According to the Bethe-Salpeter equation (on r2SCAN's bands), Na3HSe in No. 221 has a total oscillator strength of the first bright exciton of 14.85 per nm³, a best-polarised oscillator strength of the first bright exciton of 14.8 per nm³, a binding energy of the lowest singlet exciton by the Bethe-Salpeter equation of 0.526 eV, a height of the first bright exciton above the lowest singlet of 0.000 meV and a separation of the lowest singlet from the first that isn't dark of 0.000 meV. At the the Bethe-Salpeter equation (on r2SCAN's bands) level, Rb(AsF3)(BF4) in No. 2 shows a total oscillator strength of the first bright exciton of 1.55 per nm³, a height of the lowest singlet exciton above the lowest triplet of 1826.2 meV, a best-polarised oscillator strength of the first bright exciton of 4.7 per nm³, a binding energy of the lowest singlet exciton by the Bethe-Salpeter equation of 2.643 eV, a height of the first bright exciton above the lowest singlet of 0.000 meV and a separation of the lowest singlet from the first that isn't dark of 0.000 meV. At the the Bethe-Salpeter equation (on r2SCAN's bands) level, KSb3O4Cl2 in No. 38 shows a total oscillator strength of the first bright exciton of 0.21 per nm³, a height of the lowest singlet exciton above the lowest triplet of 177.2 meV, a best-polarised oscillator strength of the first bright exciton of 0.6 per nm³, a binding energy of the lowest singlet exciton by the Bethe-Salpeter equation of 0.323 eV, a height of the first bright exciton above the lowest singlet of 0.000 meV and a separation of the lowest singlet from the first that isn't dark of 0.000 meV. According to the Bethe-Salpeter equation (on r2SCAN's bands), O3-NaRhO2 in No. 166 has a total oscillator strength of the first bright exciton of 0.12 per nm³, a height of the lowest singlet exciton above the lowest triplet of 409.0 meV, a best-polarised oscillator strength of the first bright exciton of 0.4 per nm³, a binding energy of the lowest singlet exciton by the Bethe-Salpeter equation of 0.931 eV and a height of the first bright exciton above the lowest singlet of 552 meV. According to the Bethe-Salpeter equation (on r2SCAN's bands), NaBa4B3N6 in No. 229 has a total oscillator strength of the first bright exciton of 1.87 per nm³, a best-polarised oscillator strength of the first bright exciton of 1.9 per nm³, a binding energy of the lowest singlet exciton by the Bethe-Salpeter equation of 0.542 eV and a separation of the first bright exciton from the lowest singlet of 153 meV. According to the Bethe-Salpeter equation (on r2SCAN's bands), AgCN in No. 160 has a total oscillator strength of the first bright exciton of 5.00 per nm³, a height of the lowest singlet exciton above the lowest triplet of 290.8 meV, a binding energy of the lowest singlet exciton by the Bethe-Salpeter equation of 0.771 eV and a height of the first bright exciton above the lowest singlet of 0.000 meV. At the the Bethe-Salpeter equation (on r2SCAN's bands) level, KBS2 in No. 167 shows a total oscillator strength of the first bright exciton of 0.65 per nm³, a height of the lowest singlet exciton above the lowest triplet of 185.3 meV, a best-polarised oscillator strength of the first bright exciton of 1.0 per nm³, a binding energy of the lowest singlet exciton by the Bethe-Salpeter equation of 1.305 eV, a height of the first bright exciton above the lowest singlet of 752 meV and a separation of the lowest singlet from the first that isn't dark of 0.000 meV. According to the Bethe-Salpeter equation (on r2SCAN's bands), Na2(BF4)(BH4) in No. 5 has a total oscillator strength of the first bright exciton of 2.27 per nm³, a height of the lowest singlet exciton above the lowest triplet of 304.8 meV, a best-polarised oscillator strength of the first bright exciton of 6.8 per nm³, a binding energy of the lowest singlet exciton by the Bethe-Salpeter equation of 1.656 eV, a height of the first bright exciton above the lowest singlet of 55 meV and a separation of the lowest singlet from the first that isn't dark of 0.000 meV.